DFT results

With r²SCAN, we obtain for the (1 1 0) face of Ca2HgGa (Fm-3m) a r2SCAN molecular adsorption energy of NH3 of -0.77 eV.